First-principles data

When LiMg2Ag (Fm-3m) (+1.5% uniaxial strain along [111]) is calculated with DFT-PBE, the near-Fermi-level density of states (DOS, window half-width ≈ 0.2 eV) is 0.347 states/eV per atom, the mean Fermi velocity ⟨v_F⟩ is 10.26 10⁵ m/s, the strain energy is 1.073 meV/atom and the uniaxial stress (+ tensile, − compressive) is 1.308 GPa.

When Ag1 Au1 (Pm3̄m, cubic) is calculated with vdW-DF, the near-Fermi-level density of states (DOS, window half-width ≈ 0.2 eV) is 0.268 states/eV per atom.

When Pt2 Sn1 (P6₃/mmc, hexagonal) (at 20 GPa) is calculated with WC, the near-Fermi-level density of states (DOS, window half-width ≈ 0.2 eV) is 0.394 states/eV per atom.

We ran DFT-PBEsol on Ga1 Ge2 Sb1 Te5 (P3m1, trigonal) (-1.6% biaxial strain in the (0001) plane) and found that its near-Fermi-level density of states (DOS, window half-width ≈ 0.2 eV) is 0.334 states/eV per atom.

We ran DFT-PBEsol on body-centered cubic Al and found that its near-Fermi-level density of states (DOS, window half-width ≈ 0.2 eV) is 0.427 states/eV per atom and its structural energy difference ΔE relative to the fcc phase is 98.54 meV/atom.

We ran WC on Bi1 Cd1 P1 Sn1 (R3m, rhombohedral) (on the lattice of CdSnPSb) (remark: doubtful) and found that its near-Fermi-level density of states (DOS, window half-width ≈ 0.2 eV) is 0.058 states/eV per atom.

We ran DFT-PBE on Co1 Ru1 Si2 (P4/mmm, tetragonal) (at 3 GPa) and found that its near-Fermi-level density of states (DOS, window half-width ≈ 0.2 eV) is 0.452 states/eV per atom.

When As2 Ga3 In1 N2 (Pm, monoclinic) (at 12 GPa) is calculated with PBE+SOC, the near-Fermi-level density of states (DOS, window half-width ≈ 0.2 eV) is 0.104 states/eV per atom.

When C1 Si3 (P4̄m2, tetragonal) is calculated with DFT-PBEsol, the near-Fermi-level density of states (DOS, window half-width ≈ 0.2 eV) is 0.152 states/eV per atom and the mean Fermi velocity ⟨v_F⟩ is 4.035 10⁵ m/s.

When C1 Nb1 Pb1 Sn1 (R3m, rhombohedral) is calculated with DFT (LDA), the near-Fermi-level density of states (DOS, window half-width ≈ 0.2 eV) is 0.535 states/eV per atom and the mean Fermi velocity ⟨v_F⟩ is 6.320 10⁵ m/s.

When C11b Cr₂Al is calculated with SCAN, the near-Fermi-level density of states (DOS, window half-width ≈ 0.2 eV) is 0.763 states/eV per atom and the mean Fermi velocity ⟨v_F⟩ is 3.079 10⁵ m/s.

When Al2 Ni1 Ru1 (Fm3̄m, cubic) is calculated with DFT-PBEsol, the near-Fermi-level density of states (DOS, window half-width ≈ 0.2 eV) is 0.395 states/eV per atom and the mean Fermi velocity ⟨v_F⟩ is 4.547 10⁵ m/s.

When Ge1 In1 Sc1 Se4 (I4̄m2, tetragonal) is calculated with optB88-vdW (remark: doubtful), the near-Fermi-level density of states (DOS, window half-width ≈ 0.2 eV) is 0.223 states/eV per atom.

When In3 Lu1 (Pm3̄m, cubic) (-1.2% biaxial strain in the (001) plane) is calculated with DFT (LDA), the near-Fermi-level density of states (DOS, window half-width ≈ 0.2 eV) is 0.415 states/eV per atom.

We ran DFT-PBEsol on Co1 Rh1 Ru1 (I4mm, tetragonal) and found that its near-Fermi-level density of states (DOS, window half-width ≈ 0.2 eV) is 1.313 states/eV per atom, its mean Fermi velocity ⟨v_F⟩ is 3.691 10⁵ m/s, its near-E_F spin polarization is 1.07 %, its highest spin moment of any atom is 0.681 μB, its directionally averaged bare plasma frequency is 6.979 eV and its free-carrier plasma energy in the ab plane is 7.497 eV.

We ran rSCAN on Ag3 Au1 Ga1 In3 (Amm2, orthorhombic) and found that its near-Fermi-level density of states (DOS, window half-width ≈ 0.2 eV) is 0.314 states/eV per atom.

We ran DFT-PBE on CdAg (Pm-3m) and found that its near-Fermi-level density of states (DOS, window half-width ≈ 0.2 eV) is 0.252 states/eV per atom and its mean Fermi velocity ⟨v_F⟩ is 14.72 10⁵ m/s.

We ran DFT-PBEsol on Cd5 S1 Se2 Te2 (Imm2, orthorhombic) (remark: doubtful) and found that its near-Fermi-level density of states (DOS, window half-width ≈ 0.2 eV) is 0.196 states/eV per atom.

We ran DFT-PBEsol on NbW2Mo (P4mm) and found that its near-Fermi-level density of states (DOS, window half-width ≈ 0.2 eV) is 0.439 states/eV per atom, its mean Fermi velocity ⟨v_F⟩ is 7.570 10⁵ m/s, its directionally averaged bare plasma frequency is 7.519 eV, its free-carrier plasma energy in the ab plane is 7.545 eV, its bare c-axis plasma frequency ω_p,c is 7.466 eV and its ρ_0λ averaged over transport directions is 8.042 10⁻¹⁶ Ω m².

When Hf1 Mo1 N4 Nb2 (P2/m, monoclinic) is calculated with r2SCAN+rVV10, the near-Fermi-level density of states (DOS, window half-width ≈ 0.2 eV) is 0.247 states/eV per atom.

We ran DFT-PBE on C1 Mo2 N3 Ti2 (Imm2, orthorhombic) (+2.25% shear strain between [001] and [100]) and found that its near-Fermi-level density of states (DOS, window half-width ≈ 0.2 eV) is 0.375 states/eV per atom, its strain energy is 2.639 meV/atom and its σ_shear is 3.752 GPa.

We ran DFT-r2SCAN on GaBi (Pm-3m) and found that its near-Fermi-level density of states (DOS, window half-width ≈ 0.2 eV) is 0.545 states/eV per atom.

We ran AM05 on a sheet of Pt3Se4Te2 (-1% biaxial strain in its plane) and found that its near-Fermi-level density of states (DOS, window half-width ≈ 0.2 eV) is 0.237 states/eV per atom, its strain energy is 1.769 meV/atom and its average in-plane stress σ_2D (+ tensile, − compressive) is -2.336 N/m.

We ran r2SCAN+rVV10 on CoPd (Pm-3m) (on the lattice of CoFe) and found that its near-Fermi-level density of states (DOS, window half-width ≈ 0.2 eV) is 0.852 states/eV per atom, its near-E_F spin polarization is -82.97 %, its isotropic shear modulus μ (Hill approximation) is 75.70 GPa, its Hill-averaged Young's modulus is 211.5 GPa, its C11 is 358.6 GPa and its C12 is 332.6 GPa.

We ran DFT-PBE on Fe1 Mn2 Ni3 (Pmmm, orthorhombic) (-3% uniaxial strain along [100], other dimensions held) and found that its near-Fermi-level density of states (DOS, window half-width ≈ 0.2 eV) is 1.182 states/eV per atom, its near-E_F spin polarization is 29.39 % and its highest spin moment of any atom is 2.276 μB.

We ran DFT-PBEsol on Nb2CN (P-3m1) (-1% biaxial strain in the (0001) plane) and found that its near-Fermi-level density of states (DOS, window half-width ≈ 0.2 eV) is 0.391 states/eV per atom, its strain energy is 4.623 meV/atom and its mean in-plane stress σ_∥ (positive = tensile) is -6.935 GPa.

We ran DFT (LDA) on Pd1 Pt1 Si2 (Pmn2₁, orthorhombic) (-3% uniaxial strain along [100], other dimensions held) and found that its near-Fermi-level density of states (DOS, window half-width ≈ 0.2 eV) is 0.230 states/eV per atom and its uniaxial stress (+ tensile, − compressive) is -7.979 GPa.

We ran PBEsol+D3(BJ) on SnSi3CGe3 (Pmm2) (-2.4% biaxial strain in the (001) plane) and found that its near-Fermi-level density of states (DOS, window half-width ≈ 0.2 eV) is 0.134 states/eV per atom.

When VNbO4 (P-4m2) (on the lattice of ScNbO4) is calculated with DFT-PBEsol, the near-Fermi-level density of states (DOS, window half-width ≈ 0.2 eV) is 0.325 states/eV per atom, the near-E_F spin polarization is 85.41 % and the highest spin moment of any atom is 1.707 μB.

When As2 Ba1 Ni2 (I4/mmm, tetragonal) (on the lattice of BaMo2As2) is calculated with DFT-PBE, the near-Fermi-level density of states (DOS, window half-width ≈ 0.2 eV) is 0.929 states/eV per atom.

When Au1 In1 Ni1 Sn1 (P3m1, trigonal) is calculated with DFT-PBE, the near-Fermi-level density of states (DOS, window half-width ≈ 0.2 eV) is 0.533 states/eV per atom, the mean Fermi velocity ⟨v_F⟩ is 7.323 10⁵ m/s, the directionally averaged bare plasma frequency is 6.691 eV, the free-carrier plasma energy in the ab plane is 7.416 eV, the bare c-axis plasma frequency ω_p,c is 4.933 eV and the ρ_0λ averaged over transport directions is 9.398 10⁻¹⁶ Ω m².

When Ag3 Co2 Cu1 (P2/m, monoclinic) is calculated with DFT-PBE, the near-Fermi-level density of states (DOS, window half-width ≈ 0.2 eV) is 0.879 states/eV per atom, the near-E_F spin polarization is -65.99 % and the highest spin moment of any atom is 1.756 μB.